DFT results

According to ωB97M-V//ωB97X-D3(BJ), the gas-phase ion-pair formation e⁻ + SiF2(OMe) → SiF(OMe)⁺ + F⁻ + e⁻ (remark: not checked against measurements) has an E<sub>th</sub> (thermochemical, 0 K) of 10.51 eV. At the ωB97M-V/C-PCM//B3LYP-D4 level, HF<sub>2</sub>⁻ attack on SiH(SiH<sub>3</sub>)<sub>2</sub>–Br (molecular model of silicon after a halogen etch) in water with rupture of the Si–Br bond (3 additional explicit water molecules, 1 M etchant, associative mechanism) (remark: this method missed its lab check; in ωB97M-V/SMD it lies below a neighboring minimum, so is no barrier from that side) shows a G(TS1) − G(separated reactants) for Si–F bond formation with H transfer at 25 °C of 22.6 kJ/mol. According to PBE0-D3(BJ)//ωB97X-D3(BJ), the gas-phase dissociative electron attachment e⁻ + Ti(NMe2) → Ti⁻ + NMe2 (remark: not checked against measurements; a ground state's spin is unsure) has an E<sub>th</sub> (thermochemical, 0 K) of 2.71 eV. At the LAK on r²SCAN geometries level, an H atom (neighbours Zn at 1.72 Å (which has 4 O), In at 1.85 Å (4 O); nearest O at 2.42 and 2.56 Å) at interstitial H (charge 0; as H on metal; nearest metals Zn at 1.7 Å, In at 1.8 Å, Zn at 2.7 Å, Ga at 3.3 Å and In at 3.4 Å) in amorphous phase of In-Ga-Zn-O with 1:1:2 cation stoichiometry (remark: a learned potential made the glass; the structure isn't a minimum in HSE06; this form is never the stable one in HSE06) shows a s-channel spin population in the atom's projector augmented-wave sphere of 0.060 electrons. According to B2GP-PLYP-D3(BJ)//ωB97X-D3(BJ), the gas-phase ion-pair formation e⁻ + Ga(EtCp) → Ga⁺ + EtCp⁻ + e⁻ (remark: not checked against measurements) has an E<sub>th</sub> (thermochemical, 0 K) of 7.88 eV. At the RPBE ΔSCF on r²SCAN+rVV10 geometries level, a Ru atom (bonded to 8 C) of gaseous dicarbonyl(cyclopentadienyl)(ethyl)ruthenium (RuCpEt(CO)2) (free gas-phase molecule) (remark: its lab check passed, but lacked some of these elements; its calibration, in a metal, may not carry over; less sure for a transition metal in a compound) shows a Ru 3d5/2 XPS binding energy on the vacuum scale with single-line experimental calibration of 287.07 eV. According to r²SCAN with a full core hole, an O atom (neighbours In at 2.06 Å (which has 4 O), Zn at 2.16 Å (5 O), In at 2.21 Å (6 O), In at 2.24 Å (6 O)) in InGaZnO<sub>4</sub> in the amorphous phase (undefected host, quenched structure no. 8, broadening width 1 eV, energies corrected to reproduce the experimental peak in ZnO) (remark: not checked against measurements; a learned potential made the glass) has an oxygen K-edge photoabsorption cross section at peak 1 of 2 of 0.91 Mb and an absolute height of the 2nd of 2 peaks in the oxygen K-edge absorption spectrum of 0.82 Mb. At the DFT (r2SCAN) level, interstitial B in TiN (Fm-3m) (most stable site, B next to 3 N and 1 Ti) shows a ħω_min of the three B normal modes (frozen host) of 98 meV, a B vibrational energy ħω (middle of three modes, frozen host lattice) of 98 meV and a highest of the three localised-mode energies of boron (frozen host) of 98 meV. At the rev-vdW-DF2 level, an ordered monolayer of the aminosilane C16H34F3NSi (O-H* + R-SiMe2(NMe2) → O-SiMe2R* + HNMe2, R = 12,12,12-trifluorododecyl) on α-quartz SiO2(0001) with 9.7 geminal silanols per nm² (1.95 molecules per nm², 2 per cell) (remark: this kind of calculation missed its lab check) shows a monolayer thickness d between the uppermost atoms of the uncoated substrate and of the molecules, neglecting H of 9.6 Å. According to transition-state theory on rev-vdW-DF2//r²SCAN+rVV10, the reaction N-H* + SiMe3(NMe2) → N-SiMe3* + HNMe2 (SiMe3(NMe2) = (dimethylamino)trimethylsilane) on a-Si<sub>3</sub>N<sub>4</sub> with 4.3 F/nm² and 4.3 NH/nm² (in-plane cell area 1.16 nm², pressure of the gas 10 Pa) (remark: this method missed its lab check on sticking probabilities; its edge-sharing tetrahedra may be unusually reactive; one patch of a glass that a learned potential made; the slab has a lower form) has an Arrhenius activation energy of the reaction from the adsorbed state at 250 °C of 1.14 eV, a lg(k/s⁻¹) for the reaction starting from the adsorbed state, 250 °C of 0.7, a decadic logarithm of the reverse reaction rate constant, k in s⁻¹, at 250 °C of -1.9 and a log10 of the reactive sticking coefficient at 250 °C of -11.7. According to hybrid DFT (HSE06), Heusler Ni<sub>2</sub>VAl (remark: not checked against measurements; the lattice has imaginary phonons at 295 K in one or more functionals; this method has a lower state, which isn't used) has a resistivity–mean free path product, constant-λ approximation of 11.6 ×10⁻¹⁶ Ω m². At the DFT (r2SCAN) level, the Σ21 (541)[-111] symmetric tilt grain boundary in fcc Cu (remark: this method missed its lab check) shows a grain boundary energy per unit area of 0.861 J m-2 and an excess volume per unit interface area of 0.26 Å. According to ωB97M-V//ωB97X-D3(BJ), the gas-phase dissociative electron attachment e⁻ + SiMe3(SH) → SiMe2(SH)⁻ + CH3 (remark: not checked against measurements) has an E<sub>th</sub> (thermochemical, 0 K) of 2.47 eV. At the scalar-relativistic PBE0 level, an isolated neutral K–Ag atom pair (lowest-energy state found, zero impact parameter, as a function of c.m. collision energy) (remark: not checked against measurements) shows a minimum internuclear distance at a collision energy of 1 eV of 2.059 Å, a minimum internuclear distance at a collision energy of 3 eV of 1.882 Å, a minimum internuclear distance at a collision energy of 10 eV of 1.612 Å, a minimum internuclear distance at a collision energy of 30 eV of 1.345 Å, a minimum internuclear distance at a collision energy of 100 eV of 1.052 Å and a minimum internuclear distance at a collision energy of 300 eV of 0.813 Å. At the ωB97M-V/SMD//B3LYP-D4 with no outer waters level, the solution-phase exchange [GeF(OH)<sub>4</sub>]⁻ + HF ⇄ [GeF<sub>2</sub>(OH)<sub>3</sub>]⁻ + H<sub>2</sub>O (solvent: water) (remark: not checked against measurements, and ωB97M-V/SMD's mean absolute error on binding constants is 8.1 log units) shows a log_10 K (25 °C) of 9.7 and a standard Gibbs energy of reaction (Δ<sub>r</sub>G°) at 25 °C of -55.6 kJ/mol. At the r²SCAN+rVV10 level, the etch step (*Ge)GeBr3 → *GeBr + GeBr2(g) (GeBr2 leaving; once the site has reacted with 2 Br2) on Ge(100)-(2×1):Br with one Br per dimer atom (in-plane cell area of 1.28 nm²) (remark: includes the strain of a crowded layer) shows a change in surface-normal dipole per cell at the TS vs. the pre-reaction surface (outward positive) of 0.07 e Å and a TS Hirshfeld charge (reacting Br atom) of -0.12 e.